Q: What does BEEF-vdW on rev-vdW-DF2 geometries give for an ordered monolayer of the carboxylic acid C12H24O2 (R-COOH → RCOO* + ½ H2, R = undecyl) on bare (110)-oriented tungsten surface (molecular coverage 4.04 nm⁻², 2 per periodic cell) (remark: not checked against measurements)?
A: The energy change per molecule on reaction of the gas with the uncoated surface (negative if energy is released) is -2.55 eV and the bare-surface work function Φ_0 is 5.07 eV.

Q: What does r2SCAN+rVV10 on rev-vdW-DF2 geometries give for an ordered monolayer of the phosphonic acid C10H6F17O3P (R-PO(OH)2 → RPO3H* + H*, R = 1H,1H,2H,2H-perfluorodecyl, H* on a surface anion) on alpha-phase Al2O3 with a clean exposed (0001) plane (molecular coverage 3.41 nm⁻², 2 per periodic cell) (remark: not checked against measurements; protons moved, so the layer isn't quite the equation's product; includes a rearrangement of the surface)?
A: The energy change per molecule on reaction of the gas with the uncoated surface (negative if energy is released) is -4.57 eV.

Q: What does optB88-vdW on rev-vdW-DF2 geometries give for an ordered monolayer of the phosphonic acid C12H11O3P (R-PO(OH)2 → RPO3H* + H*, R = biphenyl-4-yl, H* on a surface anion) on TiO2 (anatase, (101) surface, no adsorbates) (molecular coverage 3.45 nm⁻², 2 per periodic cell) (remark: not checked against measurements)?
A: The energy change per molecule on reaction of the gas with the uncoated surface (negative if energy is released) is -3.19 eV.

Q: What does r2SCAN+rVV10 on rev-vdW-DF2 geometries give for an ordered monolayer of the amine C18H39N (R-NH2 → RNH2*, R = octadecyl) on bare (111)-oriented copper surface (molecular coverage 5.21 nm⁻², 2 per periodic cell) (remark: not checked against measurements)?
A: The energy change per molecule on reaction of the gas with the uncoated surface (negative if energy is released) is -2.10 eV and the bare-surface work function Φ_0 is 4.95 eV.

Q: What does optB88-vdW on rev-vdW-DF2 geometries give for an ordered monolayer of the thiol C4H10S (R-SH → RS* + H*, R = butyl, H* on a surface anion) on clean monoclinic HfO2(-111) (molecular coverage 2.29 nm⁻², 1 per periodic cell) (remark: not checked against measurements)?
A: The energy change per molecule on reaction of the gas with the uncoated surface (negative if energy is released) is -1.94 eV.

Task: estimate the rev-vdW-DF2 result for an ordered monolayer of the thiol C6H5F9S (R-SH → RS* + H*, R = 1H,1H,2H,2H-perfluorohexyl, H* on a surface anion) on adsorbate-free Cu2O(111) (molecular coverage 1.61 nm⁻², 1 per periodic cell) (remark: not checked against measurements; a non-stoichiometric surface may be more stable; includes a rearrangement of the surface).
Answer: energy change per molecule on reaction of the gas with the uncoated surface (negative if energy is released) -2.49 eV and energy change per unit area on reaction of the gas with the uncoated surface (negative if energy is released) -4.0 eV/nm²

Q: What does optB88-vdW on rev-vdW-DF2 geometries give for an ordered monolayer of the phosphonic acid C18H39O3P (R-PO(OH)2 → RPO3H* + ½ H2, R = octadecyl) on bare (111)-oriented gold surface (molecular coverage 3.43 nm⁻², 1 per periodic cell) (remark: not checked against measurements; without the herringbone reconstruction)?
A: The energy change per molecule on reaction of the gas with the uncoated surface (negative if energy is released) is -2.57 eV.

Task: estimate the r2SCAN+rVV10 on rev-vdW-DF2 geometries result for an ordered monolayer of the thiol C6H5F9S (R-SH → RS* + ½ H2, R = 1H,1H,2H,2H-perfluorohexyl) on bare (110)-oriented molybdenum surface (molecular coverage 2.38 nm⁻², 1 per periodic cell) (remark: not checked against measurements).
Answer: energy change per molecule on reaction of the gas with the uncoated surface (negative if energy is released) -3.18 eV and bare-surface work function Φ_0 4.76 eV

Task: estimate the r2SCAN+rVV10 on rev-vdW-DF2 geometries result for an ordered monolayer of the alcohol C12H26O (R-OH → RO* + ½ H2, R = dodecyl) on bare Ru(0001) (5.29 molecules per nm², 1 per cell) (remark: not checked against measurements).
Answer: energy change per molecule on reaction of the gas with the uncoated surface (negative if energy is released) -1.70 eV and bare-surface work function Φ_0 5.16 eV

Task: estimate the optB88-vdW on rev-vdW-DF2 geometries result for an ordered monolayer of the amine C6H7N (R-NH2 → RNH2*, R = phenyl) on bare TiN(100) (3.74 molecules per nm², 1 per cell) (remark: not checked against measurements).
Answer: energy change per molecule on reaction of the gas with the uncoated surface (negative if energy is released) -1.29 eV